Simulation summary

crystal	space group	system	theory	result
Rh4BaO8	R-3m	-	M08-HX	calculated widest gap near the Fermi level 3.426 eV
NbCs2SeCl5	I4mm	S_Se, substituted fraction x = 1/4	MS0	calculated widest gap near the Fermi level 2.013 eV; calculated gap between filled and empty levels 2.013 eV
ordered Mg0.5Zn0.5S	P3m1	Cd_Mg, substituted fraction x = 1/9	PBEsol	calculated widest gap near the Fermi level 2.292 eV; calculated gap between filled and empty levels 2.292 eV
Ge2Si13As	P1	close dopant pair	HSE06	calculated widest gap near the Fermi level 0.249 eV; calculated gap between filled and empty levels 0.249 eV